{"formula": "stannite-type Cu2CdGeTe4", "case": "+2.4% (001) biaxial strain, out-of-plane dimension fixed", "xc": "B3LYP", "calculated lowest direct band-gap energy E_dir [eV]": 0.784}